DFT results

DFT (r2SCAN) run on ScNi2Zn4 (I4/mmm) finished: ε1 at 633 nm = -3.0, absorptive part ε2 of the complex permittivity for 633 nm light = 16
DFT (r2SCAN) run on Sr2Cu15Ga2 (R-3m) finished: ε1 at 633 nm = -12, absorptive part ε2 of the complex permittivity for 633 nm light = 12
DFT (r2SCAN) run on Ti2Ni2Cu2InAl (P-4m2) finished: ε1 at 633 nm = 6.3, absorptive part ε2 of the complex permittivity for 633 nm light = 14
DFT (r2SCAN) run on TaV5Mo6 (Immm) finished: ε1 at 633 nm = -0.69, absorptive part ε2 of the complex permittivity for 633 nm light = 27
DFT (r2SCAN) run on Y2Sc3S6 (C2/m) finished: ε1 at 633 nm = -0.41, absorptive part ε2 of the complex permittivity for 633 nm light = 1.9
DFT (r2SCAN) run on SrMg2Zn3 (Cmcm) finished: ε1 at 633 nm = -15, absorptive part ε2 of the complex permittivity for 633 nm light = 23
DFT (r2SCAN) run on Sc5Ni4Si6 (Immm) finished: ε1 at 633 nm = 8.5, absorptive part ε2 of the complex permittivity for 633 nm light = 21
DFT (r2SCAN) run on La3In (I4/mmm) finished: ε1 at 633 nm = -12, absorptive part ε2 of the complex permittivity for 633 nm light = 23
DFT (r2SCAN) run on CaSc3Cu8 (P3m1) finished: ε1 at 633 nm = -7.4, absorptive part ε2 of the complex permittivity for 633 nm light = 12
DFT (r2SCAN) run on Pd3Au2B (Immm) finished: ε1 at 633 nm = -5.5, absorptive part ε2 of the complex permittivity for 633 nm light = 14
DFT (r2SCAN) run on Y3Ir2Ga7 (Cmmm) finished: ε1 at 633 nm = -4.6, absorptive part ε2 of the complex permittivity for 633 nm light = 21
r²SCAN+rVV10 run on Bi5Se8 (F-43m) finished: ε1 at 633 nm = 15, absorptive part ε2 of the complex permittivity for 633 nm light = 2.9